Calculated properties

| compound | symmetry | case | functional | result |
|---|---|---|---|---|
| GeSe2 | I-42d, No. 122 | +1.5% isotropic strain within the (110) plane | r2SCAN meta-GGA | average volume per atom 28.6 A^3/atom |
| Mg2V2O7 | C2/m | - | r2SCAN meta-GGA | hole effective mass (harmonic mean over directions) 2.250 mₑ |
| Ti2ZnAl3 | P63/mmc, No. 194 | - | DFT (PBEsol) | bulk modulus 120 GPa |
| Cs2NaLiSe2 | P-4m2 | - | r2SCAN meta-GGA | average volume per atom 31.7 A^3/atom |